First-principles data

When an O atom (bonded to 2 In and 2 Zn; 3.26 Å from the defect) at interstitial H (charge -1; as a hydroxyl; nearest metals Zn at 2.5 Å, Zn at 2.7 Å, In at 2.8 Å, Zn at 2.8 Å and In at 3.1 Å) in non-crystalline In-Zn oxide of metal composition In:Zn = 1:2 is calculated with r2SCAN (remark: not checked against measurements; a learned potential made the glass; it may ionize in a larger cell; metals trap two of the electrons, and in HSE06 such forms are almost never as stable as charge +1; includes a lasting rearrangement of the glass; without the cell's charged background, about 0.2 eV higher per unit of positive charge; with the core hole its sign may differ), the initial-state O 1s binding-energy shift (relative to its element's mean in the defect-free film) is 0.14 eV and the initial-state O 1s binding-energy shift (relative to the same atom without the defect) is 0.03 eV.
When an O atom (bonded to 2 Ga and 1 Zn; 2.67 Å from the defect) at interstitial H (charge -1; as a hydroxyl; nearest metals Ga at 2.5 Å, Zn at 2.6 Å, Ga at 2.7 Å, Zn at 2.8 Å and Ga at 3.0 Å) in non-crystalline Ga-Zn oxide of metal composition Ga:Zn = 5:1 is calculated with r2SCAN (remark: not checked against measurements; a learned potential made the glass; metals trap two of the electrons; without the cell's charged background, about 0.2 eV higher per unit of positive charge; with the core hole its sign may differ), the initial-state O 1s binding-energy shift (relative to its element's mean in the defect-free film) is -0.17 eV and the initial-state O 1s binding-energy shift (relative to the same atom without the defect) is -0.21 eV.
We ran r2SCAN on an O atom (bonded to 1 Ga and 3 Zn; 3.63 Å from the defect) at interstitial H (charge -1; as H on metal; nearest metals Zn at 1.6 Å, Zn at 1.7 Å, Zn at 2.9 Å, Zn at 3.1 Å and Zn at 3.2 Å) in amorphous indium gallium zinc oxide with an atomic ratio of In:Ga:Zn = 1:3:6 (remark: not checked against measurements; a learned potential made the glass; usually not the lowest form at this charge; includes a lasting rearrangement of the glass; without the cell's charged background, about 0.2 eV higher per unit of positive charge; with the core hole its sign may differ) and found that its initial-state O 1s binding-energy shift (relative to its element's mean in the defect-free film) is 0.02 eV and its initial-state O 1s binding-energy shift (relative to the same atom without the defect) is 0.03 eV.
We ran r2SCAN on an O atom (bonded to 3 Ga; 2.89 Å from the defect) at an O vacancy holding one H (charge +1; as H on metal; the missing O was bonded to 1 Ga and 3 Zn; nearest metals Ga at 1.8 Å, Zn at 2.1 Å, Zn at 2.6 Å, Zn at 2.8 Å and Ga at 3.2 Å) in non-crystalline Ga-Zn oxide of metal composition Ga:Zn = 1:5 (remark: not checked against measurements; a learned potential made the glass; without the cell's charged background, about 0.2 eV higher per unit of positive charge; with the core hole its sign may differ) and found that its initial-state O 1s binding-energy shift (relative to its element's mean in the defect-free film) is 0.24 eV and its initial-state O 1s binding-energy shift (relative to the same atom without the defect) is -0.01 eV.
When an O atom (bonded to 2 In and 1 Zn; 3.87 Å from the defect) at interstitial H (charge -1; as H on metal; nearest metals In at 1.8 Å, In at 2.0 Å, Zn at 2.9 Å, Zn at 3.1 Å and In at 3.4 Å) in non-crystalline In-Zn oxide of metal composition In:Zn = 2:1 is calculated with r2SCAN (remark: not checked against measurements; a learned potential made the glass; usually not the lowest form at this charge; without the cell's charged background, about 0.2 eV higher per unit of positive charge; with the core hole its sign may differ), the initial-state O 1s binding-energy shift (relative to its element's mean in the defect-free film) is -0.27 eV and the initial-state O 1s binding-energy shift (relative to the same atom without the defect) is -0.11 eV.
When an O atom (bonded to 3 In and 1 Ga; 3.99 Å from the defect) at an O vacancy holding one H (charge +1; as H on metal; the missing O was bonded to 2 In and 1 Ga; nearest metals Ga at 1.8 Å, In at 2.1 Å, In at 2.6 Å, In at 3.2 Å and In at 3.7 Å) in amorphous indium gallium zinc oxide with an atomic ratio of In:Ga:Zn = 3:1:1 is calculated with r2SCAN (remark: not checked against measurements; a learned potential made the glass; without the cell's charged background, about 0.2 eV higher per unit of positive charge; with the core hole its sign may differ), the initial-state O 1s binding-energy shift (relative to its element's mean in the defect-free film) is 0.58 eV and the initial-state O 1s binding-energy shift (relative to the same atom without the defect) is 0.07 eV.
When an O atom (bonded to 2 In and 1 Zn; 3.59 Å from the defect) at an O vacancy with one H 4.1 Å away (charge +1; as H on metal; the missing O was bonded to 2 Ga and 1 Zn; the metals nearest to the vacant site are Zn at 2.0 Å, Ga at 2.5 Å, Ga at 3.3 Å, In at 3.6 Å and In at 3.7 Å) in InGaZnO₄ in a low-density amorphous state at 4.75 g/cm³ is calculated with r2SCAN (remark: not checked against measurements; a learned potential made the glass; includes a lasting rearrangement of the glass; without the cell's charged background, about 0.2 eV higher per unit of positive charge; with the core hole its sign may differ), the initial-state O 1s binding-energy shift (relative to its element's mean in the defect-free film) is -0.53 eV and the initial-state O 1s binding-energy shift (relative to the same atom without the defect) is -0.25 eV.
We ran r2SCAN on an O atom (bonded to 3 In; 3.85 Å from the defect) at interstitial H (charge -1; as H on metal; nearest metals Ga at 1.7 Å, In at 1.8 Å, Ga at 2.7 Å, In at 3.1 Å and Ga at 3.3 Å) in non-crystalline In-Ga oxide of metal composition In:Ga = 1:1 (remark: not checked against measurements; a learned potential made the glass; usually not the lowest form at this charge; includes a lasting rearrangement of the glass; without the cell's charged background, about 0.2 eV higher per unit of positive charge; with the core hole its sign may differ) and found that its initial-state O 1s binding-energy shift (relative to its element's mean in the defect-free film) is -0.29 eV and its initial-state O 1s binding-energy shift (relative to the same atom without the defect) is -0.01 eV.
We ran r2SCAN on an O atom (bonded to 2 In and 1 Ga; 2.90 Å from the defect) at an O vacancy holding one H (charge -1; as H on metal; the missing O was bonded to 3 In; nearest metals In at 1.4 Å, In at 2.2 Å, In at 2.6 Å, In at 3.6 Å and Ga at 3.8 Å) in amorphous In-Ga-Zn oxide (In:Ga:Zn = 4:1:1) (remark: not checked against measurements; a learned potential made the glass; metals trap two of the electrons, and in HSE06 such forms are almost never as stable as charge +1; includes a lasting rearrangement of the glass; without the cell's charged background, about 0.2 eV higher per unit of positive charge; with the core hole its sign may differ) and found that its initial-state O 1s binding-energy shift (relative to its element's mean in the defect-free film) is 0.53 eV and its initial-state O 1s binding-energy shift (relative to the same atom without the defect) is 0.18 eV.
We ran r2SCAN on an O atom (bonded to 2 Ga and 1 Zn; 3.23 Å from the defect) at an O vacancy (charge +2; the missing O was bonded to 2 Ga and 1 Zn; nearest metals Ga at 3.0 Å, Zn at 3.0 Å, Ga at 3.0 Å, Ga at 3.0 Å and Ga at 3.7 Å) in non-crystalline Ga-Zn oxide of metal composition Ga:Zn = 1:1 (remark: not checked against measurements; a learned potential made the glass; includes a lasting rearrangement of the glass; without the cell's charged background, about 0.2 eV higher per unit of positive charge; with the core hole its sign may differ) and found that its initial-state O 1s binding-energy shift (relative to its element's mean in the defect-free film) is 0.17 eV and its initial-state O 1s binding-energy shift (relative to the same atom without the defect) is 0.31 eV.
We ran r2SCAN on an O atom (bonded to 3 Zn; 3.35 Å from the defect) at interstitial H (charge -1; as H on metal; nearest metals Zn at 1.7 Å, Zn at 1.8 Å, Zn at 2.8 Å, Zn at 3.0 Å and In at 3.0 Å) in amorphous indium gallium zinc oxide with an atomic ratio of In:Ga:Zn = 1:1:2 (remark: not checked against measurements; a learned potential made the glass; usually not the lowest form at this charge; without the cell's charged background, about 0.2 eV higher per unit of positive charge; with the core hole its sign may differ) and found that its initial-state O 1s binding-energy shift (relative to its element's mean in the defect-free film) is -0.71 eV and its initial-state O 1s binding-energy shift (relative to the same atom without the defect) is 0.01 eV.
We ran r2SCAN on an O atom (bonded to 2 Ga and 2 Zn; 2.73 Å from the defect) at an O vacancy holding one H (charge +1; as H on metal; the missing O was bonded to 2 Ga and 1 Zn; nearest metals Ga at 1.6 Å, Zn at 1.9 Å, Ga at 2.1 Å, Zn at 3.4 Å and Zn at 3.7 Å) in amorphous Ga-Zn oxide (Ga:Zn = 2:1) (remark: not checked against measurements; a learned potential made the glass; without the cell's charged background, about 0.2 eV higher per unit of positive charge; with the core hole its sign may differ) and found that its initial-state O 1s binding-energy shift (relative to its element's mean in the defect-free film) is 0.06 eV and its initial-state O 1s binding-energy shift (relative to the same atom without the defect) is -0.27 eV.